Calculated properties

HSE06 hybrid DFT gives Cl on O's site in amorphous InGaZnO4 (at an O site originally bonded to Zn at 1.96 Å, In at 2.03 Å, In at 2.08 Å) (remark: a learned potential made the glass; not checked against measurements; one site in one model) a reaction energy E_r for occupying the vacant O site from ½Cl2 (charge state going from 0 to +1, electron chemical potential at the CBM, negative if downhill) of -1.61 eV and a reaction energy E_r for occupying the vacant O site from ½Cl2 (charge state going from +2 to +1, electron chemical potential at the CBM, negative if downhill) of -1.79 eV.

PBE0-D3(BJ)/SMD//B3LYP-D4 with 12 explicit outer waters predicts that the aqueous half-reaction [Ce(OH)(H2O)7]³⁺ + H⁺ + e⁻ ⇌ [Ce(H2O)8]³⁺ (remark: the method's mean absolute error on like measurements is 0.19 V) has an E⁰ vs. standard hydrogen electrode of 2.11 V.